With DFT-r2SCAN, we obtain for Y2MnCo3 in C2/c a largest local moment of 3.29 Bohr magnetons, a saturation magnetization of 0.74 T, an abs(P(E_F)) of 35 % and an energetic preference for ferromagnetism over the lowest-lying alternative ordering of 95 meV per magnetic atom. Calculations on Ra2SiS4 in Pnma with r2SCANh yield a volume of 29.0 Å3/atom. With DFT-r2SCAN, we obtain for Ni2Eu in Fd-3m, No. 227 a net spin moment of 2.24 μ_B/atom. With DFT-r2SCAN, we obtain for PdKO3 in R-3, No. 148 (remark: the magnetic order is undecided) a net spin moment of 0.20 μ_B/atom.